DFT results

Formula & Space group & System & Method & Remark & Result \\
\hline
wurtzite gallium(III) nitride & P6$_{3}$mc, #186 & B on the Ga site neighboring As on the N site, spin state with total moment 0 μB for defect charge +2 and 1 μB for defect charge +1 & DD-r2SCAN & one vibration describes it poorly; such values missed their lab check & Huang–Rhys factor in charge state +2, starting from the geometry of charge state +1 18; effective vibrational energy ħΩ of the charge +2 state along the +2/+1 configuration coordinate 33 meV; Huang–Rhys factor in charge state +1, starting from the geometry of charge state +2 49; effective vibrational energy ħΩ of the charge +1 state along the +2/+1 configuration coordinate 41 meV; spectral width of the emission at T = 0 K (e⁻ capture, initial q = +2) 0.48 eV \\
ZrF$_{3}$ adsorbate on the Si-terminated (021) surface of ZrSi$_{2}$ (axis setting c < a < b) & - & - & optB88-vdW//rev-vdW-DF2 & the same calculation in rev-vdW-DF2 missed its lab check & energy of adsorption (negative = exothermic) -3.03 eV; formation energy referenced to solid Zr and gas-phase HF and H$_{2}$ -6.54 eV \\